Calculated properties

We ran constrained RPA (on r2SCAN's bands without spin) on layered LiTiO₂ and found that its constrained-RPA Hund's rule coupling in the frontier d manifold is 0.45 eV, its ratio (cost of electron transfer between two ions)/(orbital broadening by hopping) is 1.20, its frontier d-band interaction-to-bandwidth ratio U/W (cRPA) is 1.76 and its cRPA Hubbard U for the frontier d bands is 4.8 eV.